Calculated properties

Mg2BeHgZn2Te6 (space group C2) | HSE12s | volume 30.2 Å³/atom